SiH<sub>2</sub>Cl adsorbed on an IrSi(011) slab (axes b < a < c), Si-terminated and precovered with 5.1 F per nm², supercell area of 1.57 nm²; rev-vdW-DF2; minimum adsorbate–surface Si–Ir distance: 2.38 Å; minimum adsorbate–surface Cl–Ir distance: 2.74 Å; longest Si-H bond length in the adsorbate: 1.49 Å; intramolecular Si–Cl bond length of the adsorbed species: 2.13 Å
clean Ir(111), ordered monolayer of the phosphonic acid C18H39O3P (R-PO(OH)2 → RPO3H* + ½ H2, R = octadecyl), grafting density 4.49 molecules/nm², 2 per simulation cell; rev-vdW-DF2 (remark: this kind of calculation missed its lab check; a proton has passed between the heads, so the equation gives their average form); molecular layer thickness, taken as the vertical distance from the uncoated surface's top atom to the layer's top atom, H not counted: 21.9 Å
zincblende InP, As substitutional on In (As<sub>In</sub>), μ<sub>tot</sub>(q = +1) = 1 μB, μ<sub>tot</sub>(q = 0) = 0 μB; HSE (remark: such energies were too low in their lab check); vertical emission energy for radiative capture of an electron by the defect in charge state +1: 0.25 eV; vertical photoionization energy for electron emission from charge state 0: 0.63 eV; classical (Franck-Condon) emission energy for radiative hole capture at charge 0: 0.72 eV; vertical photoionisation energy for hole release from charge state +1: 1.10 eV
amorphous In-Zn oxide (In:Zn = 1:3), Zn atom (bonded to 3 O; 3.48 Å from the defect) at an O vacancy holding one H (charge +1; as H on metal; the missing O was bonded to 1 In and 3 Zn; nearest metals Zn at 2.0 Å, Zn at 2.1 Å, In at 2.4 Å, Zn at 2.8 Å and Zn at 3.4 Å); r²SCAN (remark: not checked against measurements; a learned potential made the glass; without the cell's charged background, about 0.2 eV higher per unit of positive charge; with the core hole its sign may differ); Zn 1s XPS binding energy shift (initial-state approximation) referenced to the mean of all Zn sites in the defect-free film: 0.99 eV; initial-state Zn 1s core-level binding energy shift relative to the same atom in the defect-free structure: 0.05 eV
a-InGaZnO (In:Ga:Zn = 3:2:1), Ga atom (bonded to 4 O; 3.75 Å from the defect) at an O vacancy holding one H (charge -1; as H on metal; the missing O was bonded to 2 In and 1 Ga; nearest metals Ga at 1.9 Å, In at 2.3 Å, In at 2.3 Å, In at 3.3 Å and In at 3.5 Å); HSE06 on r2SCAN geometries (remark: such values missed their lab check; a learned potential made the glass; it may ionize in a larger cell; metals trap two of the electrons, and in HSE06 such forms are almost never as stable as charge +1); ⁷¹Ga quadrupolar coupling constant C_Q: 8.3 MHz
rocksalt MgO, Hg substitutional on Mg (Hg<sub>Mg</sub>), charge -1, spin 1/2, about Oh symmetry, nucleus: O with 6 Mg at 2.10 to 2.11 Å, 3.64 Å from the atom with the most spin, mean of 8 alike; r2SCAN on HSE06 geometries; ¹⁷O nuclear quadrupole coupling e²Qq/h: -0.02 MHz; Voronoi spin population of the atom: 0.002 electrons
ZrO<sub>2</sub>:Ce (Pca2₁, Ce on 12.5% of cation sites), Zr<sub>28</sub>Ce<sub>4</sub>O<sub>64</sub> SQS (one configuration), (001) film strained biaxially by -2%, collective polarization reversal, o-t-o path; r2SCAN+rVV10; volume per cation site (TS): 33.94 Å³; theoretical band gap E<sub>g</sub> (at the transition state): 2.55 eV
wurtzite AlN (space group #186), Si–Li defect pair (Si<sub>Al</sub>–Li<sub>Al</sub>), charge 0, C1 symmetry, local vibrational mode: the highest of 2, mainly a stretch of N-Si; r²SCAN (remark: may lie within the host's longitudinal optical band); change in harmonic wavenumber when the defect's silicon-28 atom is replaced by silicon-30: -5.7 cm^-1
B1 ZrN, vacancy-mediated Ni diffusion on the Zr sublattice, path: the lowest for long-range travel; r²SCAN (remark: a rival form or path lies close; not checked against measurements); lowest eigenvalue of the saddle-point elastic dipole tensor relative to the orientation-averaged ground state (positive for lattice expansion): 1.9 eV; middle eigenvalue of ΔP = P<sub>saddle</sub> − ⟨P<sub>ground</sub> state⟩, with ⟨ ⟩ the average over orientations (positive for lattice expansion): 5.4 eV; largest principal value of the saddle-point elastic dipole tensor relative to the orientationally averaged ground-state dipole tensor (positive for lattice expansion): 17.4 eV
wurtzite GaN, Pd substitutional on Ga (Pd<sub>Ga</sub>), charge -1, spin 1, about Cs symmetry, nucleus: Ga with 4 N at 1.95 to 1.96 Å, 5.13 Å from the atom with the most spin; DD-PBE0 on HSE06 geometries (remark: the isotropic part lacks core polarization); A<sub>iso</sub>(⁶⁹Ga): 8.76 MHz; ⁶⁹Ga anisotropic hyperfine parameter b (A∥ = a + 2b): 0.79 MHz
a free-standing (011) film of 12 cation layers cut from polar orthorhombic (Pca21) Hf0.5Zr0.5O2, polar axis c, Hf and Zr in alternate planes, bare; r2SCAN+rVV10 (remark: not checked against measurements; it may have no barrier to the lower form; only metastable); interlayer spacing between cation layers 7 and 8 (numbered from the positively polarized surface): 1.791 Å; interlayer spacing between cation layers 8 and 9 (numbered from the positively polarized surface): 1.836 Å; interlayer spacing between cation layers 9 and 10 (numbered from the positively polarized surface): 1.716 Å; interlayer spacing between cation layers 10 and 11 (numbered from the positively polarized surface): 1.957 Å; interlayer spacing between cation layers 11 and 12 (numbered from the positively polarized surface): 1.506 Å
In on Hf's site near the interface of amorphous HfO2 on amorphous InGaZnO4, 0.4 Å into the amorphous HfO2 from interface 1, at a site bonded to 6 O; HSE (remark: one site in one model; a metastable level; includes a wider rearrangement of the stack; involves a charge at which the stack's own anions bond to each other; not converged with the cell's size; this method missed its lab check); E(+1/0) − E<sub>V</sub>, with E<sub>V</sub> of amorphous InGaZnO<sub>4</sub>: 1.98 eV; trap depth below the conduction band of amorphous InGaZnO<sub>4</sub>, +1/0 transition: 0.64 eV; E(+1/0) − E<sub>V</sub>, with E<sub>V</sub> of amorphous HfO<sub>2</sub>: 1.71 eV; trap depth below the conduction band of amorphous HfO<sub>2</sub>, +1/0 transition: 3.85 eV
diamond cubic Si, Cl–S defect pair (Cl<sub>i</sub>–S<sub>Si</sub>), lowest-energy configuration for each charge state; DD-r2SCAN; lowest principal elastic dipole moment at charge 0 (positive sign: defect expands the lattice): 4.6 eV; intermediate principal elastic dipole component, charge 0 (sign convention: positive = expansive): 9.2 eV; highest principal component of the elastic dipole tensor, P<sub>max</sub> (charge state 0, positive for expansion of the host): 25.6 eV
one Co adatom on Co(0001) with substitutional Pt at x = 0.25 in the first atomic layer; RPBE (remark: the same calculation in r2SCAN+rVV10 missed its lab check on metal adatoms; the added element's arrangement is assumed); atomic adsorption energy with respect to the isolated atom (negative means binding): -3.317 eV
monoclinic ZrO<sub>2</sub> (space group #14), N–Hf defect pair (N<sub>O</sub>–Hf<sub>Zr</sub>), charge +2, spin 1/2, on the O site with 3 Zr at a mean 2.09 Å, about C1 symmetry, nucleus: Zr with 7 O at 2.07 to 2.31 Å, 3.15 Å from the atom with the most spin; DD-PBE0 on HSE06 geometries; C<sub>Q</sub>(⁹¹Zr): -44.7 MHz; Voronoi spin population of the atom: 0.007 electrons
CuCl<sub>2</sub> bulk phase (space group C2/m), etch reaction CuCl2(s) + PF3(g) → CuCl2(PF3)(g); r2SCAN+rVV10; overall reaction energy, normalised to the number of atoms removed: 1.15 eV
MFM capacitor at 0 V (ferroelectric: tetragonal P4mm KNbO<sub>3</sub> (001), both electrodes: V (001)), 17 cation planes thick, ending in KO, bcc V strained to fit the film, started as one domain, polarity named as it started; LDA on r2SCAN+rVV10 geometries (remark: the same calculation in HSE06 missed its lab check; the electrode is strained by up to 5.8%; the film split into two opposed domains, so its polarization and field are only means; sensitive to the k-mesh; carriers spilled into the film in r2SCAN+rVV10, so barriers and fields reflect a pinned band edge, not the interface; rough, as the potential in the film isn't linear); n-type SBH (polarization away from the interface): -0.49 eV; Schottky barrier for electrons Φ<sub>Bn</sub> (P toward the contact): -0.50 eV; Φ<sub>p</sub> (P pointing away from the interface): 1.98 eV; depth of the valence-band maximum below the electrode Fermi level (P toward the interface): 1.99 eV
Ge(110) surface with each topmost Ge atom bonded to one F atom, etch step (*Ge)GeF3 + HF(g) → *GeH + GeF4(g) (HF breaking the last Ge-Ge back bond; once the site has reacted with 2 F2), cell area 1.36 nm²; rev-vdW-DF2//r2SCAN+rVV10 (remark: r2SCAN+rVV10 missed its lab check on barriers); activation barrier relative to the adsorbed reactants: 1.99 eV; transition-state energy relative to the separated reactants: 1.79 eV
a-InGaZnO (In:Ga:Zn = 1:2:1), O atom (bonded to 2 In, 1 Ga and 1 Zn; to 2 In and 1 Ga without the defect; 2.66 Å from the defect) at interstitial H (charge -1; as H on metal; nearest metals Zn at 1.7 Å, Ga at 1.9 Å, Zn at 2.4 Å, Ga at 2.5 Å and In at 3.4 Å); LAK on r2SCAN geometries (remark: such values missed their lab check; a learned potential made the glass; usually not the lowest form at this charge); oxygen-17 quadrupolar coupling C_Q: 4.05 MHz
rearranged form of fluorinated β-Ga2O3(010), with terminal F and bridging F, recoil ejection of GaF from the surface, Ga at z<sub>top</sub> − 1.57 Å (z<sub>top</sub> = highest atom), GaF kicked as one unit along the outward normal with its shared ligands, bonded to the surface via 2 Ga-O, 3 Ga-F and 1 F-Ga, A = 1.37 nm², T = 0 K; r²SCAN; avg. Bader charge (bonded F neighbors, pre-kick): -0.74 e; avg. Bader charge (bonded Ga neighbors, pre-kick): 2.04 e; avg. Bader charge (bonded O neighbors, pre-kick): -1.31 e
(01-12) surface of GaF<sub>3</sub> with one extra GaF<sub>3</sub> unit, ligand transfer F* + Hhfac → hfac* + HF, which hands hfac to the added Ga atom (originally bonded to 6 F), 2.01 nm² supercell; RPBE//r2SCAN+rVV10 (remark: not checked against measurements); E(most strongly bound state found) − E(separated reactants): -0.41 eV
bare (110) surface of RuO<sub>2</sub>, ordered monolayer of C6H6O (R-OH → RO* + H*, R = phenyl, H* on a surface anion), grafting density 2.55 molecules/nm², 1 per simulation cell; optB88-vdW on rev-vdW-DF2 geometries (remark: not checked against measurements; r2SCAN+rVV10's magnetism here may be an artefact; without spin, though the layer may be magnetic); grafting energy per molecule from the vapour onto the ungrafted surface (favourable when negative): -2.63 eV
amorphous oxide of In and Zn in the atomic ratio 1:5, In atom (bonded to 5 O; to 6 O without the defect; 2.53 Å from the defect) at an O vacancy (charge 0; the missing O was bonded to 1 In and 3 Zn; nearest metals Zn at 1.5 Å, Zn at 2.0 Å, Zn at 2.4 Å, In at 2.5 Å and Zn at 3.1 Å); HSE06 on r2SCAN geometries (remark: such values missed their lab check, which had only other elements; a learned potential made the glass); C_Q(¹¹⁵In): 249 MHz
atomic hydrogen incorporated interstitially just below the Sc-terminated (010) facet of ScSi, axes c < a < b, the most weakly bound atom of an adsorbed layer of 10.3 H atoms/nm² (6 per cell), with the others left on the surface, most stable site 2.15 to 4.3 Å deep; rev-vdW-DF2; vibrational wavenumber of H in the frozen host (lowest of its three modes): 753 cm^-1; H vibrational frequency (second highest of three modes, frozen lattice): 769 cm^-1; H vib. freq. (fixed host, max. of 3 modes): 911 cm^-1